When PdAu2Zn2 [R-3m] is calculated with MS0, the atomic volume is 15.0 Å³/atom.
We ran PBEsol+D3(BJ) on TeSe2 [C2/m] and found that its atomic volume is 28.8 Å³/atom.